Simulation summary

formula; space group; theory; formation energy [eV/atom]; experiment
NiSO4; Cmcm; PBEsol; -1.19; formation enthalpy = -873 kJ/mol, or -1.51 eV/atom (orthorhombic, 298 K)